Relaxed structures from a DFT study of randomly placed Ta atoms on Mo sites in Mo (Im-3m); 6.0 per 100 lattice sites

They can include metastable forms, forms that only their symmetry keeps from distorting, and reference structures, such as a clean host or a free molecule. Many lattices were held, and may come from another functional. Learned potentials proposed many of the starting structures, and made any amorphous part.

A periodic cell (188 Mo and 12 Ta atoms), relaxed in PBEsol with the lattice free:
200
Lattice="-3.1252 -6.2584 -12.5157 3.1329 -12.5087 6.2521 -14.1033 -1.5591 4.7007" pbc="T T T"
Mo -4.692 -7.817 -10.947
Mo -6.274 -9.373 -9.372
Mo -3.12 -9.373 -9.367
Mo -6.25 -6.267 -9.371
Mo -3.123 -6.26 -9.388
Mo -1.547 -14.064 -7.819
Mo -7.827 -10.942 -7.815
Mo -4.689 -10.938 -7.817
Mo -1.555 -10.945 -7.816
Mo -14.092 -7.814 -7.812
Mo -10.954 -7.818 -7.824
Mo -7.826 -7.823 -7.817
Mo -4.696 -7.814 -7.817
Mo -1.564 -7.823 -7.823
Mo -4.694 -4.701 -7.817
Mo -6.262 -15.636 -6.256
Mo -3.11 -15.624 -6.27
Mo -3.122 -12.501 -6.258
Mo -9.393 -9.383 -6.259
Mo -6.264 -9.379 -6.255
Mo -3.129 -9.383 -6.252
Mo -12.543 -6.263 -6.264
Mo -9.385 -6.265 -6.262
Mo -6.26 -6.26 -6.251
Mo -3.13 -6.261 -6.266
Mo -12.519 -12.521 -6.239
Mo -9.401 -12.499 -6.245
Mo -6.248 -12.494 -6.242
Mo -15.669 -9.367 -6.241
Mo -12.517 -9.376 -6.24
Mo -7.827 -17.206 -4.69
Ta -4.694 -17.202 -4.694
Mo -1.559 -17.205 -4.697
Mo -14.086 -14.067 -4.686
Mo -10.963 -14.066 -4.685
Mo -7.832 -14.07 -4.691
Mo -4.695 -14.072 -4.691
Mo -1.557 -14.072 -4.706
Mo -14.09 -10.943 -4.684
Mo -10.955 -10.944 -4.691
Mo -7.827 -10.94 -4.689
Mo -4.695 -10.95 -4.694
Mo -1.564 -10.947 -4.703
Mo -14.099 -7.816 -4.682
Mo -10.962 -7.824 -4.699
Mo -7.827 -7.821 -4.699
Mo -4.698 -7.821 -4.693
Mo -1.567 -7.826 -4.701
Mo -7.825 -4.691 -4.696
Mo -4.701 -4.698 -4.694
Mo -1.566 -4.695 -4.701
Mo -9.395 -18.758 -3.131
Mo -6.274 -18.774 -3.124
Mo 0.017 -15.656 -3.149
Mo -12.523 -15.63 -3.122
Mo -9.399 -15.639 -3.127
Mo -6.281 -15.624 -3.118
Mo -3.134 -15.638 -3.133
Mo -12.529 -12.504 -3.12
Mo -9.398 -12.516 -3.128
Mo -6.271 -12.504 -3.124
Mo -3.148 -12.494 -3.148
Mo 0.013 -12.503 -3.15
Mo -12.537 -9.383 -3.122
Mo -9.4 -9.391 -3.138
Mo -6.261 -9.382 -3.134
Mo -3.128 -9.382 -3.128
Mo 0.003 -9.381 -3.136
Mo -15.667 -6.26 -3.124
Mo -12.547 -6.268 -3.117
Mo -9.389 -6.264 -3.122
Mo -6.262 -6.255 -3.131
Mo -3.142 -6.267 -3.145
Mo -6.266 -3.13 -3.123
Mo -3.144 -3.119 -3.137
Mo -14.094 -20.309 -1.557
Mo -14.087 -17.196 -1.557
Mo -10.964 -17.199 -1.564
Mo -7.834 -17.199 -1.566
Mo -4.698 -17.206 -1.568
Mo -14.096 -14.071 -1.565
Mo -10.962 -14.079 -1.564
Mo -7.831 -14.074 -1.57
Mo -4.71 -14.072 -1.56
Ta -1.583 -14.093 -1.586
Mo -10.973 -10.962 -1.575
Mo -7.819 -10.959 -1.573
Mo -14.1 -10.942 -1.56
Mo -4.7 -10.943 -1.569
Mo -1.573 -10.936 -1.582
Mo -14.105 -7.814 -1.563
Mo -10.987 -7.822 -1.581
Mo -7.81 -7.817 -1.586
Mo -4.693 -7.821 -1.566
Mo -1.562 -7.824 -1.576
Mo -14.1 -4.697 -1.56
Mo -10.976 -4.68 -1.567
Mo -7.819 -4.677 -1.569
Mo -4.705 -4.692 -1.568
Ta -1.57 -4.689 -1.568
Mo -1.57 -1.557 -1.563
Mo -12.537 -18.757 0.004
Mo -3.144 -15.654 0.012
Mo 0.012 -15.655 -0.001
Mo -12.531 -15.634 -0.002
Mo -9.41 -15.625 -0.011
Mo -6.259 -15.625 -0.01
Mo -12.539 -12.511 0
Mo -9.401 -12.509 0.001
Mo -6.267 -12.511 -0.001
Mo -3.147 -12.501 0.005
Ta 0.017 -12.501 0.008
Mo -12.543 -9.383 0.009
Ta -9.399 -9.38 0
Mo -6.255 -9.386 -0.004
Mo -3.136 -9.385 -0.011
Mo -0.001 -9.384 -0.008
Ta -9.399 -6.252 0.004
Mo -6.265 -6.251 -0.005
Mo -3.153 -6.279 -0.005
Mo 0.022 -6.276 -0.004
Mo -12.539 -6.249 -0.001
Mo -9.4 -3.126 0.005
Mo -6.272 -3.126 0.002
Mo -3.159 -3.11 0.003
Mo 0.017 -3.1 0
Mo -10.966 -17.195 1.566
Ta -7.831 -17.201 1.56
Mo -10.963 -14.071 1.558
Mo -7.831 -14.072 1.558
Mo -4.701 -14.069 1.568
Mo -1.574 -14.087 1.572
Mo 1.581 -14.087 1.571
Mo -10.976 -10.96 1.572
Mo -7.822 -10.959 1.573
Mo -4.703 -10.948 1.556
Mo -1.588 -10.943 1.565
Mo -14.095 -7.825 1.553
Mo -10.985 -7.822 1.589
Mo -7.814 -7.816 1.585
Mo -4.695 -7.819 1.558
Mo -1.571 -7.809 1.551
Mo -14.097 -4.68 1.551
Mo -10.973 -4.678 1.577
Mo -7.818 -4.677 1.576
Mo -4.703 -4.686 1.568
Ta -1.569 -4.687 1.568
Mo -7.834 -1.566 1.57
Mo -4.705 -1.562 1.567
Mo -12.523 -15.642 3.121
Mo -9.407 -15.631 3.136
Mo -6.256 -15.619 3.133
Mo -12.522 -12.49 3.113
Mo -9.396 -12.509 3.13
Mo -6.266 -12.506 3.122
Mo -3.143 -12.518 3.127
Mo -0.002 -12.509 3.132
Mo -12.534 -9.383 3.135
Mo -9.407 -9.383 3.137
Mo -6.277 -9.392 3.124
Mo -3.127 -9.397 3.11
Ta 0.001 -9.378 3.126
Mo -12.538 -6.267 3.124
Mo -9.391 -6.257 3.13
Mo -3.135 -6.251 3.132
Mo 0.017 -6.258 3.142
Mo -6.275 -6.242 3.121
Mo -12.544 -3.116 3.128
Mo -9.392 -3.107 3.127
Mo -6.271 -3.126 3.13
Mo -10.964 -14.084 4.684
Mo -7.816 -14.073 4.684
Mo -4.693 -14.069 4.694
Mo -1.569 -14.077 4.689
Mo -1.572 -10.959 4.702
Mo 1.577 -10.954 4.704
Mo -10.969 -10.928 4.683
Mo -7.824 -10.933 4.687
Mo -4.702 -10.948 4.687
Mo -10.959 -7.815 4.707
Mo -7.833 -7.814 4.706
Ta -4.703 -7.815 4.692
Mo -1.573 -7.806 4.702
Ta -10.959 -4.687 4.703
Mo -7.83 -4.684 4.701
Mo -3.143 -12.519 6.243
Mo 0.012 -12.512 6.249
Mo -9.403 -15.636 6.259
Mo -12.515 -12.501 6.261
Ta -9.393 -12.508 6.26
Mo -6.266 -12.51 6.254
Mo -12.524 -9.363 6.25
Mo -9.402 -9.378 6.262
Mo -6.28 -9.387 6.272
Mo -12.539 -6.255 6.28
Mo -10.969 -14.082 7.841
Mo -7.82 -14.071 7.831
Mo -10.971 -10.932 7.836
Mo -7.82 -10.926 7.832
Mo -9.399 -12.504 9.396

A periodic cell (188 Mo and 12 Ta atoms), relaxed in PBEsol with the lattice free:
200
Lattice="0.0104 -6.2566 -12.5268 -12.5252 -6.2537 3.1407 -6.258 12.5102 -6.2569" pbc="T T T"
Mo -6.25 6.243 -18.768
Mo -7.802 4.691 -17.209
Mo -15.632 -0.009 -15.624
Ta -12.502 -0.004 -15.641
Mo -9.368 -0.004 -15.645
Mo -6.247 0.008 -15.648
Mo -3.123 0.005 -15.65
Mo -12.517 3.122 -15.625
Mo -9.364 3.118 -15.634
Mo -6.241 3.13 -15.649
Mo -6.246 6.257 -15.648
Mo -17.209 -1.567 -14.069
Mo -14.088 -1.574 -14.065
Mo -10.936 -1.57 -14.065
Mo -7.815 -1.551 -14.085
Mo -4.686 -1.552 -14.086
Mo -17.209 1.565 -14.065
Mo -14.082 1.575 -14.062
Mo -10.934 1.571 -14.058
Mo -7.81 1.566 -14.083
Mo -4.683 1.564 -14.084
Mo -10.946 4.693 -14.068
Mo -7.809 4.693 -14.078
Ta -6.283 -6.252 -12.519
Mo -3.104 -6.25 -12.513
Mo -12.534 -6.241 -12.501
Mo -9.39 -6.238 -12.506
Mo -15.638 -3.126 -12.517
Mo -12.51 -3.128 -12.51
Mo -9.39 -3.115 -12.517
Mo -6.263 -3.109 -12.513
Mo -3.11 -3.106 -12.515
Mo -15.647 -0.001 -12.505
Mo -12.512 0 -12.508
Mo -9.379 0.001 -12.515
Mo -6.25 0.005 -12.519
Mo -3.121 0.005 -12.524
Mo -15.642 3.126 -12.512
Mo -12.513 3.131 -12.507
Mo -9.384 3.126 -12.512
Mo -6.253 3.125 -12.522
Mo -9.384 6.249 -12.517
Mo -6.262 6.241 -12.535
Mo -14.081 -4.689 -10.95
Mo -7.819 -1.561 -10.957
Mo -4.688 -1.557 -10.953
Mo -1.56 -1.566 -10.961
Mo -7.816 1.562 -10.956
Mo -4.688 1.561 -10.961
Mo -14.083 4.692 -10.951
Mo -10.951 4.684 -10.954
Mo -7.824 4.681 -10.955
Mo -4.687 4.685 -10.964
Mo -7.814 7.801 -10.962
Mo -14.085 -7.806 -10.944
Mo -10.952 -7.807 -10.941
Mo -7.825 -7.819 -10.933
Ta -4.666 -7.832 -10.928
Mo -10.956 -4.684 -10.945
Mo -7.84 -4.677 -10.937
Mo -4.679 -4.679 -10.948
Mo -1.55 -4.688 -10.949
Mo -17.208 -1.567 -10.949
Mo -14.079 -1.563 -10.944
Mo -10.949 -1.563 -10.948
Mo -17.212 1.563 -10.95
Mo -14.075 1.564 -10.947
Mo -10.946 1.562 -10.946
Mo -12.521 -9.367 -9.366
Mo -9.377 -9.366 -9.367
Mo -9.392 -6.251 -9.379
Mo -12.517 -6.249 -9.379
Mo -6.263 -6.243 -9.371
Mo -3.105 -6.245 -9.369
Mo -15.646 -3.128 -9.387
Mo -12.515 -3.127 -9.384
Mo -9.385 -3.129 -9.392
Mo -6.255 -3.12 -9.384
Mo -3.124 -3.127 -9.394
Mo -15.636 -0.01 -9.394
Mo -12.513 -0.002 -9.384
Mo -9.385 0 -9.391
Mo -6.256 -0.004 -9.392
Mo -3.128 -0.005 -9.398
Mo -15.634 3.138 -9.392
Mo -12.511 3.121 -9.388
Mo -9.388 3.127 -9.387
Mo -6.266 3.109 -9.403
Mo -12.523 6.25 -9.389
Mo -9.39 6.249 -9.391
Mo -6.273 6.246 -9.392
Mo -6.264 9.383 -9.376
Mo -10.953 -7.813 -7.814
Mo -7.824 -7.816 -7.814
Mo -14.084 -4.692 -7.82
Mo -10.953 -4.688 -7.823
Mo -7.822 -4.693 -7.818
Mo -4.691 -4.69 -7.826
Mo -1.564 -4.693 -7.834
Mo -14.075 -1.568 -7.821
Mo -10.952 -1.563 -7.827
Mo -7.821 -1.567 -7.832
Mo -4.691 -1.567 -7.833
Mo -1.56 -1.566 -7.838
Ta -17.208 1.561 -7.821
Mo -14.078 1.558 -7.814
Mo -10.953 1.558 -7.827
Mo -7.825 1.56 -7.832
Mo -4.691 1.556 -7.83
Mo -17.206 4.679 -7.831
Mo -14.088 4.682 -7.832
Mo -10.939 4.672 -7.836
Mo -7.821 4.688 -7.823
Ta -4.691 4.687 -7.826
Mo -10.952 7.809 -7.826
Mo -7.814 7.806 -7.805
Mo -12.518 -9.382 -6.255
Mo -12.519 -6.252 -6.252
Mo -9.386 -6.257 -6.257
Mo -6.254 -6.252 -6.255
Mo -15.637 -3.142 -6.264
Mo -12.515 -3.126 -6.259
Mo -9.39 -3.133 -6.263
Mo -6.265 -3.126 -6.263
Mo -3.134 -3.128 -6.268
Mo -0.002 -3.124 -6.282
Mo -15.623 -0.003 -6.253
Mo -12.513 -0.003 -6.264
Mo -9.387 -0.001 -6.268
Mo -6.254 -0.005 -6.272
Mo -3.132 0 -6.278
Mo -12.514 3.116 -6.257
Mo -9.388 3.127 -6.259
Mo -6.268 3.117 -6.255
Mo -3.12 3.117 -6.254
Mo -15.643 6.245 -6.264
Ta -12.514 6.25 -6.255
Mo -9.381 6.248 -6.256
Mo -9.366 9.369 -6.259
Mo -15.637 3.13 -6.24
Mo -6.267 6.266 -6.244
Mo -6.247 9.379 -6.245
Mo -10.955 -7.816 -4.696
Mo -14.081 -4.694 -4.694
Mo -10.955 -4.698 -4.7
Mo -7.83 -4.692 -4.695
Mo -4.707 -4.705 -4.71
Mo -14.088 -1.565 -4.692
Mo -10.966 -1.573 -4.706
Mo -7.813 -1.571 -4.713
Mo -4.706 -1.558 -4.716
Mo -1.57 -1.564 -4.723
Mo -17.21 1.566 -4.68
Mo -14.079 1.557 -4.682
Mo -10.963 1.571 -4.708
Mo -7.816 1.579 -4.714
Mo -4.697 1.562 -4.704
Mo -1.581 1.574 -4.717
Mo -17.207 4.682 -4.669
Mo -14.099 4.664 -4.685
Mo -10.929 4.671 -4.688
Mo -7.816 4.695 -4.687
Mo -4.692 4.695 -4.691
Mo -14.101 7.835 -4.685
Mo -10.927 7.83 -4.681
Mo -7.809 7.815 -4.685
Mo -4.691 7.823 -4.687
Mo -12.524 -6.259 -3.133
Mo -9.394 -6.256 -3.136
Mo -12.532 -3.142 -3.141
Mo -9.38 -3.142 -3.133
Mo -6.26 -3.134 -3.138
Ta -3.138 -3.136 -3.131
Mo -15.645 0.014 -3.106
Mo -12.533 0.008 -3.135
Ta -9.382 0.017 -3.146
Mo -6.265 -0.002 -3.148
Mo -3.122 -0.005 -3.149
Mo -15.654 3.128 -3.117
Mo -12.526 3.125 -3.118
Mo -9.391 3.136 -3.124
Mo -3.129 3.148 -3.139
Mo -6.268 3.152 -3.141
Mo -10.953 -4.69 -1.572
Mo -7.831 -4.69 -1.579
Mo -14.095 -1.56 -1.551
Mo -7.84 -1.585 -1.562
Mo -4.699 -1.56 -1.563
Mo -14.096 1.564 -1.554
Mo -7.827 1.594 -1.562
Ta -4.679 1.592 -1.584
Mo -1.57 1.578 -1.555
Ta -10.983 -1.572 -1.544
Mo -1.556 -1.572 -1.547
Mo -10.972 1.577 -1.548
Ta -12.533 -6.27 -0.01
Mo -12.546 -3.124 0.014
Mo -9.377 -3.125 0.017
Mo -6.265 -3.136 -0.005
Ta -10.949 -4.675 1.599

A periodic cell (188 Mo and 12 Ta atoms), relaxed in PBEsol with the lattice free:
200
Lattice="-0.0014 12.518 6.261 0.0007 6.2554 -12.5145 -15.6609 0.0011 0.0014" pbc="T T T"
Mo -14.08 7.807 -10.966
Mo -7.831 7.818 -10.955
Mo -4.701 7.811 -10.952
Mo -1.573 7.803 -10.97
Mo -10.956 7.82 -10.949
Mo -15.656 6.248 -9.384
Mo -3.13 6.247 -9.392
Mo -12.524 6.259 -9.384
Mo -9.403 6.254 -9.387
Mo -6.269 6.252 -9.392
Ta -15.637 9.362 -9.408
Mo -12.516 9.383 -9.378
Mo -9.4 9.384 -9.384
Mo -6.282 9.379 -9.373
Mo -3.137 9.362 -9.383
Mo -9.396 12.516 -9.381
Mo -6.282 12.528 -9.364
Mo -14.107 4.695 -7.83
Mo -10.955 4.709 -7.829
Mo -7.838 4.686 -7.832
Mo -4.689 4.68 -7.833
Mo -1.568 4.692 -7.818
Mo -14.078 7.804 -7.814
Mo -10.96 7.826 -7.822
Mo -7.84 7.834 -7.832
Mo -4.694 7.827 -7.83
Mo -1.573 7.802 -7.814
Mo -14.066 10.945 -7.815
Mo -10.954 10.947 -7.819
Ta -1.598 10.946 -7.822
Mo -7.834 10.957 -7.819
Mo -4.714 10.956 -7.813
Mo -14.085 14.085 -7.84
Mo -10.944 14.068 -7.831
Mo -7.826 14.08 -7.824
Mo -4.709 14.088 -7.816
Mo -1.58 14.094 -7.832
Mo -9.397 3.125 -6.25
Mo -0.003 3.124 -6.251
Mo -12.53 6.262 -6.256
Mo -9.4 6.26 -6.254
Ta -6.265 6.259 -6.264
Mo -3.127 6.254 -6.266
Mo -0.002 6.251 -6.254
Mo -12.516 9.385 -6.251
Mo -9.401 9.387 -6.258
Mo -6.272 9.393 -6.253
Mo -12.517 12.512 -6.259
Mo -9.393 12.516 -6.259
Mo -6.27 12.517 -6.252
Ta -12.52 15.648 -6.253
Mo -6.271 15.643 -6.252
Mo -15.654 15.664 -6.262
Mo -9.392 15.651 -6.256
Mo -3.151 15.662 -6.261
Mo -6.265 18.764 -6.254
Mo -15.65 9.371 -6.245
Mo -3.151 9.373 -6.241
Ta -15.628 12.518 -6.249
Mo -3.159 12.517 -6.248
Mo -14.106 4.706 -4.687
Mo -10.954 4.703 -4.683
Mo -7.841 4.681 -4.684
Mo -4.687 4.68 -4.69
Mo -1.564 4.695 -4.697
Mo -14.096 7.824 -4.694
Mo -10.967 7.821 -4.696
Mo -7.844 7.828 -4.681
Mo -4.687 7.84 -4.691
Mo -1.561 7.814 -4.687
Mo -14.079 10.935 -4.67
Mo -10.968 10.935 -4.699
Mo -7.819 10.944 -4.699
Mo -1.577 10.938 -4.673
Mo -4.706 10.957 -4.689
Mo -14.094 14.079 -4.667
Mo -10.958 14.081 -4.692
Mo -7.816 14.094 -4.7
Mo -4.706 14.082 -4.687
Ta -1.588 14.1 -4.668
Mo -14.102 17.221 -4.683
Mo -10.949 17.224 -4.682
Mo -7.827 17.215 -4.691
Mo -4.704 17.212 -4.694
Mo -1.572 17.215 -4.689
Mo -3.105 6.259 -3.151
Mo -12.527 3.124 -3.128
Mo -9.397 3.13 -3.122
Mo -6.279 3.111 -3.138
Mo -3.122 3.116 -3.143
Mo 0.002 3.129 -3.125
Mo -15.654 6.257 -3.132
Mo -12.529 6.26 -3.128
Mo -9.406 6.256 -3.125
Mo -6.289 6.258 -3.146
Mo -15.656 9.382 -3.121
Mo -12.533 9.387 -3.132
Mo -9.403 9.382 -3.126
Mo -6.274 9.403 -3.132
Mo -3.12 9.398 -3.133
Mo -15.65 12.509 -3.105
Mo -12.527 12.51 -3.122
Ta -9.399 12.517 -3.123
Mo -6.267 12.522 -3.122
Mo -3.147 12.512 -3.104
Mo -12.529 15.648 -3.123
Mo -6.267 15.646 -3.128
Mo -15.66 15.659 -3.106
Mo -9.391 15.65 -3.122
Mo -3.148 15.657 -3.111
Mo -14.095 1.564 -1.563
Mo -10.963 1.563 -1.558
Mo -7.833 1.562 -1.564
Mo -4.697 1.556 -1.568
Mo -1.563 1.561 -1.57
Mo -14.103 4.683 -1.577
Mo -10.952 4.681 -1.571
Mo -7.84 4.69 -1.565
Ta -4.699 4.692 -1.561
Mo -1.557 4.69 -1.575
Mo -14.105 7.835 -1.573
Mo -10.95 7.829 -1.573
Mo -7.835 7.822 -1.556
Ta -4.699 7.832 -1.562
Mo -1.563 7.826 -1.561
Mo -14.1 10.956 -1.555
Mo -4.695 10.96 -1.562
Mo -1.564 10.955 -1.551
Mo -14.109 14.07 -1.558
Mo -10.963 14.083 -1.553
Mo -4.7 14.078 -1.555
Mo -10.977 10.943 -1.548
Mo -7.824 10.945 -1.548
Mo -7.816 14.09 -1.547
Mo -1.574 14.084 -1.549
Mo -12.528 0.003 0.001
Mo -9.393 0.006 0.001
Mo -0.002 0.005 -0.005
Mo -15.655 3.128 -0.011
Mo -12.525 3.125 -0.001
Mo -9.4 3.127 0.001
Mo -6.287 3.102 0
Mo -3.115 3.103 -0.007
Mo -15.65 6.261 -0.006
Ta -12.528 6.258 0.002
Mo -9.405 6.258 0.003
Mo -6.3 6.271 0.015
Mo -3.098 6.269 0.009
Mo -12.527 9.393 0.002
Mo -9.397 9.386 0.006
Mo -6.279 9.41 0.015
Mo -3.123 9.407 0.014
Mo 0.001 9.389 0.001
Mo -12.534 12.513 0.007
Mo -9.396 12.511 0.009
Mo -6.263 12.523 0.008
Mo -3.134 12.522 0.011
Mo -0.003 12.511 0.007
Ta -12.531 15.645 0.004
Mo -6.267 15.642 0
Mo -3.132 15.644 0.004
Mo -1.571 4.704 1.546
Mo -14.088 4.693 1.558
Mo -10.946 4.685 1.576
Mo -7.834 4.695 1.567
Ta -4.705 4.69 1.571
Mo -14.107 7.837 1.572
Mo -10.952 7.835 1.574
Mo -7.833 7.828 1.57
Mo -4.696 7.831 1.578
Mo -1.564 7.833 1.565
Mo -14.096 10.952 1.565
Mo -10.962 10.954 1.568
Mo -7.831 10.953 1.572
Mo -4.699 10.957 1.57
Mo -1.568 10.953 1.57
Mo -14.108 14.072 1.582
Mo -10.95 14.072 1.587
Mo -7.825 14.079 1.574
Mo -4.702 14.075 1.565
Mo -1.577 14.084 1.57
Mo -15.651 6.272 3.118
Mo -12.518 6.26 3.129
Mo -3.142 6.286 3.133
Mo -12.531 9.392 3.132
Mo -9.396 9.39 3.127
Mo -6.266 9.392 3.136
Mo -3.131 9.396 3.132
Mo -0.002 9.394 3.12
Mo -15.658 12.519 3.133
Mo -12.529 12.517 3.133
Mo -9.402 12.521 3.133
Mo -6.269 12.515 3.133
Mo -3.132 12.515 3.135
Mo -14.107 10.967 4.685
Mo -10.952 10.962 4.686
Mo -7.825 10.952 4.699
Mo -4.698 10.952 4.696
Mo -1.573 10.959 4.693
Mo -3.135 12.516 6.26
